First-principles data

When the (010) surface of NiCu₅Al₄ [No. 8] (film thickness 4.1 Å) is calculated with WC (remark: doubtful: it includes the strain energy of another functional's geometry), the surface formation energy is 1.73 J/m^2.
When the (110) surface of RhAl₄Ge [No. 141] (film thickness 4.2 Å) is calculated with PBEsol, the surface formation energy is 1.31 J/m^2.
When the (100) surface of CaPtPdGa2 [P4/nmm] (6.1 Å film) is calculated with HSE06 (remark: doubtful: it includes the strain energy of another functional's geometry), the surface formation energy is 1.04 J/m^2.
When the (100) surface of Li₂SrSnSe₄ [No. 121] (film thickness 7.0 Å) is calculated with HSE06, the surface formation energy is 0.28 J/m^2.
When the (001) surface of cotunnite PbCl2 [Pnma] (10.0 Å film) is calculated with PBEsol, the surface formation energy is 0.31 J/m^2.
When the (010) surface of La₆PSb₅ [No. 12] (film thickness 6.8 Å) is calculated with LDA (remark: doubtful: it includes the strain energy of another functional's geometry), the surface formation energy is 1.12 J/m^2.
When the (110) surface of YScInAl [No. 216] (film thickness 12.5 Å) is calculated with r2SCAN, the surface formation energy is 1.06 J/m^2.
When the (001) surface of ordered KTe₀.₅Se₁.₅ [No. 14] (film thickness 6.3 Å) is calculated with PBEsol, the surface formation energy is 0.12 J/m^2.
We ran PBEsol on the (10-10) surface of CaMgIn [No. 189] (film thickness 6.9 Å) and found that its surface formation energy is 0.90 J/m^2.
When the (110) surface of Ta₅W [No. 123] (film thickness 9.2 Å) is calculated with WC (remark: doubtful: it includes the strain energy of another functional's geometry), the surface formation energy is 2.87 J/m^2.
When the (10-10) surface of CsKNa2Te2 [P-3m1] (18.5 Å film) is calculated with PET-OMat-S (machine-learned potential), the surface formation energy is 0.43 J/m^2.
When the (100) surface of HfV2P [Cmcm] (8.3 Å film) is calculated with PBEsol, the surface formation energy is 2.87 J/m^2.
We ran r2SCAN on the (11-20) surface of Ba2PtNi [R3m] (8.6 Å film) (remark: doubtful: it includes the strain energy of another functional's geometry) and found that its surface formation energy is 0.62 J/m^2.
When the (110) surface of Y₈FeGa₂ [No. 12] (film thickness 14.3 Å) is calculated with MACE-MPA-0 (machine-learned potential), the surface formation energy is 0.93 J/m^2.
When the (001) surface of IrPt [No. 141] (film thickness 11.6 Å) is calculated with r2SCAN, the surface formation energy is 2.61 J/m^2.
When the (10-10) surface of W₂Co₃Ni₃ [No. 155] (film thickness 9.7 Å) is calculated with PBEsol, the surface formation energy is 3.05 J/m^2.